Simulation summary

In experiments on GaP (F-43m), the band gap is 2.3 eV (zincblende, 300 K). We ran DD-r2SCANH with spin-orbit coupling on cubic gallium phosphide and found that its computed E_g is 2.3 eV.